Simulation summary

When Mg<sub>2</sub>ScWO<sub>6</sub> (#1) is calculated with r2SCAN+U and HSE06, the wavenumber of the highest-lying longitudinal polar phonon is 830 1/cm. We ran r2SCAN meta-GGA on Ca3In2Si3O12 (Ia-3d) and found that its wavenumber of the highest-lying longitudinal polar phonon is 978 1/cm. We ran r2SCAN and HSE06 on orthorhombic CuMgO₂ (Cmme) and found that its wavenumber of the highest-lying longitudinal polar phonon is 650 1/cm. We ran r2SCAN meta-GGA on wolframite-type scandium orthotantalate and found that its wavenumber of the highest-lying longitudinal polar phonon is 835 1/cm.